Simulation summary

Compound  Case  Theory  Remark  ⁶⁷Zn quadrupole coupling C_Q (eQV_zz/h) [MHz]  EFG asymmetry parameter η
low-density non-crystalline InGaZnO4 (mass density 5.24 g/cm³)  Zn atom (bonded to 4 O; 2.53 Å from the defect) at interstitial H (charge +1; as a hydroxyl; nearest metals Ga at 2.4 Å, Zn at 2.5 Å, Ga at 2.7 Å, Ga at 3.4 Å and Zn at 3.5 Å)  DFT-r2SCAN  such values missed their lab check; a learned potential made the glass; the sign means little, as η is near 1  -17.1  0.98